[r2SCAN+rVV10] single tin atom on the (110) face of copper (remark: this method missed its lab check on barriers): hopping diffusion barrier in the easiest direction = 0.262 eV, hopping diffusion barrier in the second easiest direction = 1.279 eV, barrier for exchange with a surface atom = 0.339 eV
[r2SCAN+rVV10] single yttrium atom on the (100) face of palladium (remark: this method missed its lab check on barriers; the slab's magnetism may be an artefact): hopping diffusion barrier in the easiest direction = 0.698 eV, barrier for exchange with a surface atom = 0.915 eV
[GGA-PBEsol] single sulfur atom on the (100) face of rhodium (remark: the same calculation in r2SCAN+rVV10 missed its lab check on barriers): hopping diffusion barrier in the easiest direction = 1.234 eV